Task: estimate the PBEsol result for BaSrTiMnSe6 in P3m1 (remark: doubtful: the cell and its end members may not have kept one structure).
Answer: mixing enthalpy with respect to P-3m1 Ba2TiMnSe6 and P-3m1 Sr2TiMnSe6 1.044 meV per atom